crystal	case	functional	remark	result
α-cristobalite SiO2(101) with 4.9 single silanols per nm²	C atom (in C2H6ClO3Si; bonded to 3 H and Si) of the adsorbed product of the step O-SiMe2Cl* + O3 → O-SiMeCl(OOOMe)* (earlier: SiMe2Cl2 binds at O-H and loses Cl as HCl), coverage 0.61 per nm²	HSE06 ΔSCF on r2SCAN+rVV10 geometries	its lab check passed, but had no case like this; the product may have lower forms	C 1s core ionization energy (relative to the vacuum level of the surface with no adsorbate, calibrated using one experimental peak) 290.16 eV
Ir(111), with a quarter layer of O in fcc hollows (2×2)	C atom (in C4H11NSi; bonded to 3 H and C; one of 2 alike) of reacted SiH3(NEt2) (split into C4H11NSi (on Ir and O), OH (with O from the slab, with no bond to the surface) and H (on Ir)), coverage 0.98 per nm²	r2SCAN ΔSCF on r2SCAN+rVV10 geometries	its lab check passed, but had no case like this; other products may be lower; the hole is probably overscreened in this small cell	C 1s core-level binding energy (CLBE, Fermi-level reference, aligned to one measured peak) 284.60 eV
β-Si₃N₄(0001) (6.0 OH/nm², 6.0 NH/nm²)	C atom (in C12H33N4Zr; bonded to 2 H, N and C; C-N 1.45 Å, C-C 1.52 Å; one of 3 alike) of reacted Zr(NEtMe)4 (turned into C12H33N4Zr (with H from the slab, on O)), coverage 0.67 × 10¹⁴ cm⁻²	r2SCAN ΔSCF on r2SCAN+rVV10 geometries	its lab check passed, but had no case like this; the surface is metastable, as it has a lower form; other products may be lower	C 1s core ionization energy (relative to the vacuum level of the surface with no adsorbate, calibrated using one experimental peak) 290.61 eV
adsorbate-free Ta(110)	C atom (bonded to 3 H and Si; one of 5 alike) of intact adsorbed SiMe3(NHSiMe3), coverage 0.81 × 10¹⁴ cm⁻²	r2SCAN ΔSCF on r2SCAN+rVV10 geometries	its lab check passed, but had no case like this; the hole is probably overscreened in this small cell; a charge-transfer final state, so the main line may lie higher	C 1s core-level binding energy (CLBE, Fermi-level reference, aligned to one measured peak) 285.16 eV
pristine (1̄11) facet of m-HfO₂	C atom (bonded to O and 2 C, and to O of the surface) of intact adsorbed acetone, coverage 0.76 × 10¹⁴ cm⁻²	PBEsol ΔSCF on r2SCAN+rVV10 geometries	its lab check passed, but had no case like this; a bond of the surface opens	C 1s core ionization energy (relative to the vacuum level of the surface with no adsorbate, calibrated using one experimental peak) 292.73 eV
bare NiSi(010), in the setting Pnma, whose b is the shortest axis	C atom (bonded to H, O and 2 C; one of 4 alike) of intact adsorbed Ti(OiPr)4, coverage 0.44 per nm²	r2SCAN ΔSCF on r2SCAN+rVV10 geometries	its lab check passed, but had no case like this; the thin slab distorts; the surface is metastable, as it has a lower form; partly dissociated, with a bond stretched by over 18%	C 1s core-level binding energy (CLBE, Fermi-level reference, aligned to one measured peak) 286.70 eV
bare, unpassivated (100) MgO	C atom (bonded to 2 F and C, and to O of the surface) of intact adsorbed hexafluorobutadiene, coverage 0.71 × 10¹⁴ cm⁻²	HSE06 ΔSCF on r2SCAN+rVV10 geometries	its lab check passed, but had no case like this; at best metastable, as a reacted form is lower; less sure, as electrons probably drifted into a level that the hole pulls down	C 1s core ionization energy (relative to the vacuum level of the surface with no adsorbate, calibrated using one experimental peak) 295.55 eV
bare GaN(10-10)	C atom (bonded to H, 2 C and Mg; one of 4 alike) of intact adsorbed MgCp2, coverage 1.01 per nm²	r2SCAN ΔSCF on r2SCAN+rVV10 geometries	its lab check passed, but had no case like this; partly dissociated, with a bond stretched by over 18%	C 1s core ionization energy (relative to the vacuum level of the surface with no adsorbate, calibrated using one experimental peak) 289.72 eV